- rhombohedral MgZn3Sn2O8 (R-3m, no. 166): MACE-MPA-0 (machine-learned potential) mean atomic volume 11.9 Å³/atom